Calculated properties

- Mn<sub>2</sub>MoO<sub>6</sub> in P-1, No. 2: r²SCAN+U density 5.00 g/cm³, formation energy ΔE<sub>cp</sub> relative to the most competing phases 15 meV atom⁻¹
- Sr<sub>2</sub>Y<sub>2</sub>Se<sub>5</sub> in C2/m, No. 12: r2SCAN meta-GGA density 4.50 g/cm³, formation energy ΔE<sub>cp</sub> relative to the most competing phases 27 meV atom⁻¹, cohesive energy 4.99 eV per atom